With optB88-vdW//r2SCAN+rVV10, we obtain for the reaction RuCpEt(CO)2 → Ru(C5H5)Et(CO)* + CO* (RuCpEt(CO)2 = dicarbonyl(cyclopentadienyl)(ethyl)ruthenium) at a full inhibitor layer of acetylacetone (enol) (bound by Hacac → C5H7O2* + ½ H2; 2.5 per nm²) on bare Ru(0001) (1.57 nm² cell) (remark: not checked against measurements; from a constrained structure, not a true saddle; the inhibitors move aside, over an unknown barrier) a transition-state energy (relative to the separated reactants) of 0.59 eV, an activation barrier (from the adsorbed state) of 1.53 eV and a shift of the transition-state energy by the inhibitor (inhibited less uninhibited surface, each at its best site) of 3.15 eV.